Computed values

| Formula | Case | Theory | Remark | Result |
|---|---|---|---|---|
| Mn(C5H5)(CO)3 in the solid state | molecular crystal in the P21/c structure, primitive cell of 4 formula units | rev-vdW-DF2 | this method missed its lab check on differences between like compounds; this functional's sublimation energies depend on the pseudopotentials | static energy of sublimation ΔE_sub, phonons and molecular vibrations excluded 83.2 kJ/mol; latent heat of sublimation at 298 K 76.7 kJ/mol; static sublimation energy without molecular relaxation 83.7 kJ/mol; ΔE_relax (isolated molecule, crystal geometry → optimized geometry) -0.5 kJ/mol |
| sublimation Os2(C5HF6N2)2(CO)6(s) → Os2(C5HF6N2)2(CO)6(g) (C5HF6N2 has SMILES FC(F)(F)c1cc(C(F)(F)F)[n-]n1) | molecular crystal in the P-421m structure, primitive cell of 2 formula units | rev-vdW-DF2 | this method missed its lab check on differences between like compounds; this functional's sublimation energies depend on the pseudopotentials | static energy of sublimation ΔE_sub, phonons and molecular vibrations excluded 123.4 kJ/mol; latent heat of sublimation at 298 K 118.7 kJ/mol; static sublimation energy without molecular relaxation 127.5 kJ/mol; ΔE_relax (isolated molecule, crystal geometry → optimized geometry) -4.1 kJ/mol |
| sublimation 1/2 Al2(NEt2)2(tBu)2Cl2(s) → AlC8ClH19N(g) | molecular solid of P-1 symmetry, primitive cell containing 1 formula unit, packing assumed from the corresponding gallium compound | rev-vdW-DF2 | this method missed its lab check on differences between like compounds; this functional's sublimation energies depend on the pseudopotentials | static energy of sublimation ΔE_sub, phonons and molecular vibrations excluded 189.3 kJ/mol; latent heat of sublimation at 298 K 183.4 kJ/mol |
| solid Ga(C9H21Sb)(tBu)3 (C9H21Sb has SMILES C[CH](C)[Sb]([CH](C)C)[CH](C)C) | molecular crystal in the P21/c structure, primitive cell of 4 formula units | r²SCAN-D4//rev-vdW-DF2 | the same calculation in rev-vdW-DF2 missed its lab check on differences between like compounds | static energy of sublimation ΔE_sub, phonons and molecular vibrations excluded 119.7 kJ/mol; estimated sublimation enthalpy ΔH_sub at 298 K (static ΔE_sub − 2RT) 114.7 kJ/mol; change in D4 dispersion energy on sublimation (static, gas minus crystal) 84.4 kJ/mol |